First-principles data

r2SCAN run on NiCo5 [C2/m, #12] finished: volume per atom = 10.8 Å^3/atom